Computed values

Crystal	Space group	Case	Theory	Isomer shift against CaSnO3 or SnO2 (Sn) [mm/s]	Quadrupole splitting (Sn) [mm/s]	Field gradient Vzz (Sn) [×10²¹ V/m²]	Field gradient's asymmetry (Sn)
Br8CeSn2Tl	P2/m, no. 10	119Sn Mössbauer spectroscopy	r2SCAN meta-GGA	4.20	0.34	-3.95	0.41
NASICON-type AgO12P3Sn2	-	119Sn Mössbauer spectroscopy	r2SCAN meta-GGA	-0.37	0.02	-0.23	0.00
In3SnY2	Pmm2, no. 25	119Sn Mössbauer spectroscopy	r2SCAN meta-GGA	2.00	-0.32	3.82	0.35
Ga2SnTa5	I4/mcm, no. 140	119Sn Mössbauer spectroscopy	r2SCAN meta-GGA	1.43	-0.46	5.58	0.00
Ba2Pt4InSn	P-3m1	119Sn Mössbauer spectrum	r2SCAN meta-GGA	1.47	-1.16	14.0	0.00
Sr7SnP6	Ibam	119Sn Mössbauer spectrum	r2SCAN+rVV10	1.44	-0.72	8.61	0.29
AuCa3Ge2Sn3	P-62m, no. 189	119Sn Mössbauer spectroscopy	r2SCAN meta-GGA	2.33	0.73	-8.35	0.55
CaCuSn2	Cmcm, no. 63	119Sn Mössbauer spectroscopy	r2SCAN meta-GGA	2.22	-1.09	12.2	0.67